r2SCAN predicts that Sc2HfSe4 [Cmmm, no. 65] has a mean Bader basin volume V_Bader of Sc of 11.1 Å^3, a mean Bader basin volume V_Bader of Hf of 13.9 Å^3 and a mean Bader basin volume V_Bader of Se of 30.3 Å^3. r2SCAN gives CaLaAgS3 [Cmcm] a second-order elastic constant C11 of 118 GPa, a second-order elastic constant C12 of 33.8 GPa, a second-order elastic constant C13 of 26.7 GPa, a second-order elastic constant C22 of 76.0 GPa, a second-order elastic constant C23 of 30.1 GPa and a second-order elastic constant C33 of 78.1 GPa. r2SCAN+rVV10 gives V2MoTe6 [C2/m, no. 12] a volume per atom of 25.9 A^3/atom. r2SCAN+U predicts that KNpF6 [P-31c, no. 163] has a shortest Np–F distance of 2.07 Å and a shortest K–F distance of 2.64 Å. r2SCAN gives V6GeAs [Pm-3] an interband contribution to ε_2 at 3 eV of 21 and an interband contribution to ε_2 at 5 eV of 8.1. HSE06 predicts that Rb2BaH4 [I-42d, no. 122] has a calculated minimum direct band gap of 3.93 eV and a bandgap calculated with spin–orbit coupling (SOC) of 3.81 eV. r2SCAN gives ErRh2Ge2 [I4/mmm, no. 139] a shear modulus of elasticity of 69.7 GPa, a Young's modulus of elasticity of 181 GPa, a transverse contraction ratio of 0.30, a density of 10 g/cc, an incompressibility K of 150 GPa and an A^U of 0.21. r2SCAN+U predicts that Ra2UZrO6 [Fm-3m, no. 225] has an energy above the ground-state hull of 4 meV per atom and a density of 8.74 g/cc.